DFT results

Task: estimate the r²SCAN result for Cs2Ce(AsO4)2 [I41/amd].
Answer: volume 18.8 Å³/atom